Computed values

r²SCAN + Boltzmann transport run on monoclinic CoGe (remark: this method missed its lab check) finished: xx component of the phonon-limited resistivity tensor at T = 295 K, a direction = 50.6 μΩ·cm, yy component of the phonon-limited resistivity tensor at T = 295 K, b direction = 6.17 μΩ·cm, electron–phonon-limited resistivity ρzz(295 K) = 36.1 μΩ·cm, ρxz at 295 K (phonon-limited) = 0.574 μΩ·cm, directionally averaged electron-phonon resistivity at 295 K = 14.3 μΩ·cm
r²SCAN + SOC + Boltzmann transport run on Ni2AuSn4 (space group R-3m, rhombohedral) (remark: the same calculation in r2SCAN missed its lab check) finished: electrical resistivity due to phonon scattering at 295 K, current along a = 8.21 μΩ·cm, electron-phonon resistivity at 295 K along [001] = 20.5 μΩ·cm, directionally averaged electron-phonon resistivity at 295 K = 10.3 μΩ·cm